Computed values

Calculations on the etch step (*Si)2(*SiCl)GeCl + H(g) → (*Si)(*SiCl)GeHCl + *Si• (H• breaking the Ge-Si back bond, from the Ge side) on Cl-terminated Si₀.₅Ge₀.₅(100)-(2×1) with one Cl per dimer atom (Ge centre, initial bonds to Cl/Si/Si/Si of 2.16/2.40/2.41/2.46 Å, 2.41 Å bond ruptured, surface supercell of 1.22 nm²) with r2SCAN+rVV10 (remark: this method missed its lab check on barriers; for an etchant aimed at that atom, though a free one may go elsewhere; no saddle was found; one random arrangement of the alloy; semilocal DFT tends to lower or remove radicals' barriers) yield an activation energy Ea referenced to the path's starting point of 0.00 eV. Calculations on layered hexagonal AlN alloyed with Li and Ta (16.7% and 16.7% of the cation sublattice, respectively), flat layers imposed (fully relaxed, single Al₃₂Li₈Ta₈N₄₈ SQS) with PBEsol (remark: not checked against measurements) yield an energy relative to the wurtzite-type (B4) structure of 13.5 meV per formula unit. With DD-RSH-CAM, we obtain for Pb at the Y position (Pb_Y) in rhombohedral YOF (remark: spin-orbit coupling matters here, and is left out; the host's gap may be too wide; this method missed its lab check) a trap level Et − Ev (1+/1-) of 3.58 eV and a trap depth Ec − Et (1+/1-) of 4.95 eV. Calculations on polar orthorhombic HfO₂ with Ti substituting for 12.5% of the cations (film constrained in plane to the (111) net of the polar phase, biaxially strained by 0%, own lowest-energy orientation, alloy modeled by one Hf₂₈Ti₄O₆₄ SQS) with r2SCAN+rVV10 yield an effective coordination number around Ti of 6.1, a mean Ti bond length of 2.021 Å, an effective coordination number around Hf of 6.8, a mean Hf bond length of 2.126 Å, an effective coordination number around O of 3.4 and a mean O bond length of 2.109 Å. With r2SCAN+rVV10, we obtain for SiH(NMe2)3 adsorbed on Ge(100)-(2×1), with one OH and one H on each dimer, and every OH on the same side of the row (coverage 0.78 per nm², intact) (remark: at best metastable, as a reacted form is lower in r2SCAN+rVV10) an adsorption-induced deformation energy of the surface of 0.14 eV, an adsorbate deformation energy of 0.09 eV, a ΔE_int of the deformed adsorbate and slab of -1.07 eV and an E_ads,nl (nonlocal dispersion part of the adsorption energy) of -0.50 eV. With r2SCAN+rVV10//rev-vdW-DF2, we obtain for MoCl₄ adsorbate on tetragonal MoSi₂(112) (Si termination) precovered with N(CH₃)₂ at 4.0 nm⁻² (surface cell area 1.24 nm²) (remark: a rough estimate, and no saddle; the path's top lies elsewhere) an energy cost of forcing the molecule through the layer, with respect to the gas of -0.23 eV. Calculations on the reaction CoCp(CO)2* → Co(cyclo[CCHCHCHCH])(CO)2* + H* on Si-terminated CoSi2(111) precovered with 6.1 Co per nm² (1.49 nm² cell) with RPBE//rev-vdW-DF2 (remark: an adsorbed state may be short-lived; it may split as it lands) yield a forward barrier Ea,fwd, referenced to the adsorbed reactant of 0.62 eV. With HSE06+D3(BJ)//r2SCAN+rVV10, we obtain for a 2-atom Au cluster on bare InP(110) (lowest form found, unreacted with the surface) (remark: the same calculation in r2SCAN+rVV10 missed its lab check) a binding energy per atom relative to isolated adatoms (positive = bound) of 0.60 eV, an energy required to detach a single atom from the cluster onto the bare surface as an isolated adatom of 1.19 eV and a cohesive energy per atom of the adsorbed cluster, including its bonding to the surface, vs. free atoms (positive = bound) of 2.96 eV. Calculations on the reaction O-Sb(OEt)2* + H2S → O-Sb(OEt)(SH)* + EtOH (co-reactant's ligand exchange; following O-H* + Sb(OEt)3 → O-Sb(OEt)2* + EtOH; the grafted Sb is bonded to one O of the surface) on α-cristobalite SiO₂(101) surface with a single-silanol density of 4.9 nm⁻² (1.63 nm² surface cell) with rev-vdW-DF2//r2SCAN+rVV10 (remark: r2SCAN+rVV10 missed its lab check on barriers) yield a transition-state energy relative to the adsorbed state of 0.41 eV, an ETS − E(separated reactants) of 0.02 eV, an energy barrier of the reverse surface reaction, from adsorbed products of 0.08 eV and an overall energy barrier including desorption (largest rise from any state to a later one) of 0.41 eV. With r2SCAN with a full core hole, we obtain for an O atom (of a hydroxyl; neighbours Ga at 1.91 Å (which has 4 O), Ga at 1.97 Å (5 O); H at 0.999 Å; 1.0 Å from the defect) at interstitial H (charge +1; as a hydroxyl; nearest metals Ga at 2.3 Å, Ga at 2.4 Å, Ga at 2.5 Å, In at 3.1 Å and In at 3.2 Å) in amorphous indium-gallium oxide (1:5 In:Ga) (remark: such values missed their lab check; a learned potential made the glass) an O K-edge onset energy relative to that of the same atom in the defect-free cell of 1.99 eV and an O K-edge NEXAFS centroid shift referenced to the same atom without the defect of 1.16 eV. With r2SCAN on r2SCAN+rVV10 geometries, we obtain for a C atom (in CH3; bonded to 3 H, and to Al of the surface) of reacted SiMe3(NMe2) (split into C4H12NSi (on Al and O) and CH3 (on Al)) on bare a-Al₂O₃ (adsorbate coverage of 0.90 per nm²) (remark: one small patch, and a learned potential made the glass; other products may be lower) a ground-state QTAIM charge of C of -0.70 e, a final-state partial charge on C from Bader analysis, including the charge of the core hole of -1.34 e and a Bader electron gain ΔN of the adsorbate in response to core ionization (overestimates the transferred charge) of 0.16. With HSE06, we obtain for S on Si's site next to Se on Si's site in diamond cubic Si [Fd-3m] (in its lowest form at each charge) a ΔV_rel (q = +1, EF = EV) of 4.7 Å³, a defect relaxation volume in charge state +1 at EF = E_CBM of 1.9 Å³, a formation energy shift per percent of tensile biaxial (001) strain, q = +1, at EF = EV of -36 meV/%, a minimum ∂E_form/∂ε over orientations, uniaxial tension along [110] with lateral relaxation, charge state +1, Fermi level at Ev of -59 meV/% and a maximum strain derivative of the defect formation energy over orientations, uniaxial tension along [110], charge state +1, Fermi level at the VBM of 25 meV/%.